Simulation summary

With HSE06 on r2SCAN geometries, we obtain for a Ga atom (bonded to 4 O and 1 H; to 4 O without the defect; 1.75 Å from the defect) at an O vacancy holding one H (charge -1; as H on metal; the missing O was bonded to 2 Ga and 2 Zn; nearest metals Ga at 1.8 Å, Zn at 2.1 Å, Zn at 2.1 Å, Ga at 2.4 Å and Ga at 3.3 Å) in amorphous ternary oxide containing gallium and zinc in a mole ratio of 2 to 1 (remark: such values missed their lab check; a learned potential made the glass; metals trap two of the electrons; includes a lasting rearrangement of the glass) a ⁷¹Ga NMR quadrupolar coupling parameter C_Q of 7.2 MHz.
With HSE06 ΔSCF on r2SCAN geometries, we obtain for a Mg-on-In substitution paired with a Zr-on-In substitution in bixbyite diindium trioxide (charge 0, on the In site with 6 O at 2.18 Å and the In site with 6 O at 2.13 to 2.23 Å, atom: O with 2 In at 2.13 to 2.20 Å, 1 Zr at 2.14 Å and 1 Mg at 2.20 Å, 2.1 Å from the defect) (remark: such values missed their lab check) an O 1s binding energy shift with respect to the pristine bulk of -0.10 eV.
Calculations on C on O's site next to interstitial Li in beta-Ga2O3 (C2/m) (charge 0, spin 1/2, on the O site with 4 Ga at a mean 2.01 Å, about C1 symmetry, nucleus: O with 4 Ga at 1.87 to 2.12 Å, 3.09 Å from the atom with the most spin) with DD-PBE0 on HSE06 geometries (remark: this charge is never the stable one) yield an isotropic hyperfine parameter a for ¹⁷O of -18.5 MHz, a ¹⁷O dipolar hyperfine coupling T (A∥ = a_iso + 2T) of -6.43 MHz, a ¹⁷O NQCC of -2.40 MHz and a Voronoi spin population of the atom of 0.039 electrons.
Calculations on Si on Sb's site next to Te on Sb's site in zinc-blende GaSb (F-43m) (in its lowest form at each charge) with r2SCAN (remark: not checked against measurements) yield a P_min (q = 0), lowest principal value of the elastic dipole tensor P_ij (P > 0 for expansion) of -4.0 eV, a middle principal value of the elastic dipole tensor P_ij at q = 0 (positive = expands the crystal) of -4.0 eV and a largest principal value of the elastic dipole tensor in charge state 0 (positive for lattice expansion) of -3.7 eV.
With rev-vdW-DF2, we obtain for the band of the symmetric Hf-N stretch of N bonded to two C and Hf (mixed with the rock of CH3 bonded to N; symmetric N-C stretch of CH3 bonded to N; one mode per cell) at the reacting site after the step La-O-H* + Hf(NMe2)4 → La-O-Hf(NMe2)3* + HNMe2 (earlier: LaCp3 binds at O-H and loses Cp as CpH, then H2O replaces the grafted group's Cp with OH, releasing CpH (twice)) on hydroxylated (101) face of α-cristobalite SiO2 with 4.9 OH nm⁻² present as single silanols (1.6 nm² cell) (remark: not checked against measurements; other bonds also changed, which the equation doesn't show; the product may have lower forms) an IR intensity per cell with the field normal to the surface of 0.7 km/mol.
With rev-vdW-DF2, we obtain for N migration toward the interior of RuAl at its Al/Ru-terminated (110) facet (the most weakly bound atom of an adsorbed layer of 5.3 N atoms/nm² (4 per cell), with the others left on the surface, from its most stable site up to 2.15 Å deep to that 2.15 to 4.3 Å deep) (remark: not checked against measurements; not the effective barrier, as the route passes a lower minimum that would trap the atom) a transition-state energy relative to the initial state, excluding zero-point energy of 1.97 eV.
Calculations on wurtzite GaN with Sr on 8.33% of the cation sites and Sn on 8.33% of the cation sites (stress-free, one quasi-random Ga40Sr4Sn4N48 cell) with LDA (remark: not checked against measurements) yield a longitudinal acoustic velocity along c (open circuit) of 7.23 km s⁻¹.
With harmonic transition-state theory on rev-vdW-DF2, we obtain for the elementary step Si3H8(ads) → SiH3SiH2SiH2(ads) + H(ads) on NiSi(111) terminated by both Ni and Si, at a 1-dimethylamino-2-propoxide precoverage of 1.9 nm⁻² (1.54 nm² cell, dmap: 1-dimethylamino-2-propoxide) (remark: this method missed its lab check on clean surfaces' barriers; the layer has a lower arrangement that the search missed; getting through the layer probably has a higher barrier; no saddle, as the path falls straight to the products) a log10 of the unblocked reaction probability per gas-surface encounter at 300 °C (no blocking by the layer) of -0.5.
With r2SCAN with half a core hole, we obtain for an O atom (neighbours Zn at 1.98 Å (which has 4 O), Zn at 1.99 Å (4 O), In at 2.18 Å (6 O), In at 2.18 Å (6 O)) in amorphous In-Ga-Zn oxide (In:Ga:Zn = 1:1:2) (defect-free, quenched sample 8, 1 eV broadening, energy scale calibrated to ZnO's measured peak) (remark: not checked against measurements; a learned potential made the glass) a σ_peak (O K-edge absorption, 1st of 3 peaks) of 0.95 Mb, a X-ray absorption cross-section σ at the 2nd of 3 O K-edge peaks of 1.02 Mb and an O K-edge XAS peak height (absolute cross section, 3rd of 3 peaks) of 0.95 Mb.
With r2SCAN-D4/SMD//B3LYP-D4 with 12 explicit outer waters, we obtain for [Sc(H2PO4)(H2O)5]2+ = [Sc(HPO4)(H2O)5]+ + H+ (aqueous) (ligand, in any protonation state: phosphate) (remark: the same calculation in ωB97M-V/SMD missed its lab check; the method's mean absolute error on like measurements is 2.6 log units) an ionisation constant pKa at 25 °C of 0.3.
Calculations on an additional gallium atom in the amorphous WO3 matrix (Fermi level at mid-gap) with HSE06 on r2SCAN geometries (remark: not checked against measurements; a learned potential made the glass) yield a lowest-energy charge state of 3 e.
Calculations on the band of the bend of IrH bonded to 9 Ir (2 modes per cell) at the reacting site after the step OH* → O* + H* (earlier: OH is adsorbed alone) on bare Ir(111) (1.0 nm² cell) with r2SCAN+rVV10 (remark: such values missed their lab check in r2SCAN+rVV10; the product may have lower forms) yield a minimum harmonic wavenumber among the band's modes of 419 cm-1 and a max. harmonic freq. in the band of 429 cm-1.
With r2SCAN, we obtain for Bi on Y's site in cubic Y2O3 (Ia-3) (on the Y site with 6 O neighbours at a mean 2.28 Å, net spin 0 μB at charge -2 and 1 μB at charge -3, in a metastable form at charge -3) (remark: one charge is never the lowest (negative U); one charge would lose its carrier to a band; from an extrapolated curve; such barriers missed their lab check, and real ones can be far lower) a ΔE_b for e⁻ capture (Marcus), initial charge state -2 of 0.46 eV.
With r2SCAN molecular dynamics, we obtain for one impact of a neutral 25 eV Ar atom on Si(100)-(2×1), with one H on each dimer atom, after adding 5.1 HF per nm² (incident along the normal, on a line that passes 1.55 Å from F 0.4 Å above the top and 1.44 Å from Si 0.5 Å below the top, slab at 0 K) (remark: not checked against measurements; a longer run might end differently; one trajectory, not a mean) a count of broken slab bonds among the remaining atoms after relaxation of 0.00 and a count of newly formed bonds among the remaining slab atoms after relaxation of 0.00.
With TASK on r2SCAN geometries, we obtain for I-doped In2O3 (Ia-3, 4.8×10²⁰ cm⁻³, 1.04% of O sites substituted) (periodic array of neutral dopants, at the undoped r2SCAN lattice, no spin-orbit coupling) (remark: not checked against measurements) a doping shift ΔE_v of the lowest-energy component of the split VB edge of -0.029 eV, a spectral weight of the lowest VBM-derived level of 88 %, a change in energy with doping of the next-to-lowest level arising from valence band edge splitting of 0.070 eV and a share of the valence-band-edge spectral weight in the second-lowest split level of 7 %.
Calculations on a Nb-on-Zr substitution paired with the O self-interstitial in m-zirconium(IV) oxide (charge -2, spin 1/2, about C1 symmetry, nucleus: Zr with 8 O at 2.08 to 2.52 Å, 3.39 Å from the atom with the most spin) with DD-PBE0 on HSE06 geometries (remark: hardly checked against measurements for such a metal; the isotropic part lacks core polarization) yield an anisotropic component (A∥ − A_iso)/2 of the ⁹¹Zr hyperfine tensor of 0.49 MHz.
Calculations on a shorted capacitor of polar (Pca21) Hf0.5Zr0.5O2 (001) on Ti-ended TiN(111) and under Nb-ended NbN(111) (8 cation planes thick, ordered alloy, rock-salt TiN and rock-salt NbN strained to fit the film, abrupt single-domain model, polarization counted from cubic fluorite, polarized toward the top interface) with r2SCAN+rVV10 (remark: not checked against measurements) yield a mean bulk cation–anion polar displacement along the out-of-plane direction of 0.29 Å.
Calculations on an ordered monolayer of the sulfonic acid C12H26O3S (R-SO3H → RSO3* + H*, R = dodecyl, H* on a surface anion) on bare (100) surface of MgO (3.25 molecules per nm², 2 per cell) with rev-vdW-DF2 (remark: not checked against measurements) yield an energy change per molecule on reaction of the gas with the uncoated surface (negative if energy is released) of -2.89 eV and an areal reaction energy ΔE/A (uncoated surface and gas as reference, ΔE < 0 favorable) of -9.4 eV/nm².
With harmonic transition-state theory on RPBE//rev-vdW-DF2, we obtain for the decomposition of surface-bound H2O to surface-bound OH and H on Ru(0001) with 2.0 coadsorbed CH2CHCHCH2 per nm² (1.02 nm² cell) a log10 k_fwd (s⁻¹) at 200 °C of 6.4, a log10 k_fwd (s⁻¹) at 300 °C of 7.4, a log10 k_fwd (s⁻¹) at 400 °C of 8.2 and a log10(k_rev/s⁻¹) at 300 °C, per site at unit coverages of 4.6.
With RPBE//r2SCAN+rVV10, we obtain for the reaction H(g) + CH3* → CH2* + H2(g) (abstraction by a radical) at a surface Si atom on otherwise hydrogen-covered 4H-SiC(0001) (a neighbouring Si bears H, 0.98 nm² cell) (remark: not checked against measurements) an adsorption energy before reaction, E(adsorbed) − E(separated) of 0.08 eV, a reaction energy excluding product desorption (separated reactants to adsorbed products) of -0.22 eV and a product desorption energy of -0.01 eV.
Calculations on vanadium (V, which isn't a vacancy) on Ge's site in rutile GeO2 (P42/mnm) (charge 0, spin 1/2, about D2h symmetry, nucleus: Ge with 6 O at 1.87 to 1.92 Å, 2.89 Å from the atom with the most spin, mean of 2 alike) with DD-PBE0 on HSE06 geometries yield a ⁷³Ge quadrupolar coupling constant of -19.0 MHz and a Voronoi spin population of the atom of 0.009 electrons.
With HSE06, we obtain for free-standing 2H-WSe2 monolayer containing Al_W beside V_Se (remark: such sites, shapes and spins missed their lab check) a total spin moment, charge state +1 of 0.0 μB, a nearest-neighbour Al–Se distance in charge state +1 of 2.41 Å, a Bader net charge on aluminum in charge state +1 of 2.20 e, a total spin moment, charge state 0 of 1 μB, a nearest-neighbour Al–Se distance in charge state 0 of 2.42 Å and a Bader net charge on aluminum in charge state 0 of 2.22 e.
With r2SCAN on r2SCAN+rVV10 geometries, we obtain for a C atom (bonded to 3 H and B; one of 3 alike) of intact adsorbed BMe3 on a-HfO2 with OH coverage of 6.7 nm⁻² (coverage 0.84 per nm²) (remark: one small patch, and a learned potential made the glass) a net Bader charge of the carbon atom in the ground state of -0.50 e, a net Bader charge of the core-ionized carbon atom, core-hole charge included of -1.27 e, a core-hole-induced increase in the adsorbate's Bader electron count (overestimates CT) of 0.09 and a difference between the highest and lowest initial-state C 1s shifts of like atoms of 0.18 eV.
With PBEsol molecular dynamics, we obtain for one impact of a neutral 15 eV Ar atom on unsupported ML h-BN (incident along the normal, aimed at a point 0.1 Å from the highest B atom, on a line that passes 0.10 Å from B at the top and 1.38 Å from N at the top, slab at 0 K) (remark: not checked against measurements; one trajectory, not a mean) an E_kin(reflected Ar) of 0.80 eV and a ratio of outgoing to incoming kinetic energy for scattered argon of 5.4 %.
With B2GP-PLYP-D3(BJ)//ωB97X-D3(BJ), we obtain for the gas-phase dissociative ionization e⁻ + Mo(CO)5(py) → Mo(CO)5⁺ + pyridine + 2 e⁻ (py: pyridine) (remark: not checked against measurements) a 0 K thermochemical threshold energy of 10.00 eV.
With transition-state theory on r2SCAN+rVV10, we obtain for the reaction Si-O + NH3 → Si-NH2 + H-O of one molecule with one Si-O bond in a-ZrSiO4 (at one 1.68 Å bond picked as typical, with the attacked Si bonded to 4 O, and the leaving O to 2 Si and 1 Zr at angles of 87° and 123° to the bond) (remark: not checked against measurements; a learned potential made the glass; other bonds change too; may be several orders of magnitude too high; the search is unsure in glasses with a metal; the highest of 3 saddles; rough, as the saddle's unstable mode wasn't resolved; a higher saddle may lie on the way; no tunnelling or back reaction) a log10 of the reaction rate per bond in s⁻¹ at 25 °C, in equilibrium with the gas at 1 bar of -35.0.
With LAK on r2SCAN geometries, we obtain for a Zn atom (bonded to 4 O; 3.61 Å from the defect) at an O vacancy (charge +2; the missing O was bonded to 1 Ga and 3 Zn; nearest metals Zn at 2.3 Å, Zn at 2.4 Å, Zn at 2.7 Å, Ga at 3.0 Å and Ga at 3.5 Å) in amorphous Ga-Zn oxide (Ga:Zn = 1:2) (remark: such values missed their lab check; a learned potential made the glass) a ⁶⁷Zn quadrupolar coupling constant C_Q of 3.2 MHz.
Calculations on hexafluorobutadiene adsorbed on fluorinated anatase TiO2(101), with 5.2 terminal F and 5.2 bridging F per nm² (coverage 0.86 per nm², intact) with HSE06-D3//r2SCAN+rVV10 (remark: not checked against measurements; the gap nearly closes, so it's sensitive to the cell and method) yield an electronic adsorption energy ΔE_ads, exothermic negative of -0.37 eV.
Calculations on Ag migration by the interstitial mechanism in TiSi (Pnma) (axes b < c < a) with r2SCAN yield a Bader charge of Ag in the lowest-energy configuration of -1.10 e, a magnetic moment of Ag in the lowest-energy state of 0 μB, a relaxation volume in the lowest-energy state of 24.8 Å³, a d_min(Ag-Si) in the lowest-energy configuration of 2.30 Å and a d_min(Ag-Ti) in the lowest-energy configuration of 2.66 Å.
With LAK on r2SCAN geometries, we obtain for an O atom (bonded to 2 In, 1 Ga and 1 Zn; 3.21 Å from the defect) at an O vacancy holding one H (charge +1; as H on metal; the missing O was bonded to 2 In and 1 Ga; nearest metals Ga at 1.7 Å, In at 2.2 Å, In at 2.3 Å, Ga at 3.0 Å and Zn at 3.1 Å) in reduced-density amorphous InGaZnO4 (ρ = 4.75 g cm⁻³) (remark: such values missed their lab check; a learned potential made the glass) a nuclear quadrupole coupling constant C_Q of ¹⁷O of 4.13 MHz.
Calculations on the reaction H2* → 2 H* on Al-terminated γ-TiAl(110) precovered with 8.8 H per nm² (1.37 nm² cell) with rev-vdW-DF2 (remark: this method missed its lab check on clean surfaces' barriers) yield an E_a from the adsorbed reactant of 0.85 eV, an E_a,rev (from separately adsorbed products) of 1.19 eV, an E_TS relative to the gas-phase reactant of 0.80 eV and a difference in gas-referenced transition-state energy between the covered and clean surfaces (covered − clean) of -0.04 eV.
Calculations on gaseous SeO2(OH) (name: hydroxodioxoselenium) with G0W0@ωB97X-D3(BJ)//ωB97X-D3(BJ) (remark: not checked against measurements) yield an E_B of occupied level 13 (numbered from the HOMO, degenerate levels grouped) of 16.5 eV, an E_B of occupied level 14 (numbered from the HOMO, degenerate levels grouped) of 18.3 eV, an E_B of occupied level 15 (numbered from the HOMO, degenerate levels grouped) of 21.6 eV, an E_B of occupied level 16 (numbered from the HOMO, degenerate levels grouped) of 22.2 eV, an E_B of occupied level 17 (numbered from the HOMO, degenerate levels grouped) of 30.1 eV and an E_B of occupied level 18 (numbered from the HOMO, degenerate levels grouped) of 30.9 eV.